crystal & space group & case & method & surface energy γ [J/m2] \\
\hline
Ga4 In1 P2 Sb3(11-20) & R3m & film 8.4 angstroms in thickness & MACE-MPA-0 (machine-learned potential) & 0.42 \\
BaIrPtO6 & P312 & (11-20) surface, 10.6 Å film & DFT (PBEsol) & 1.01 \\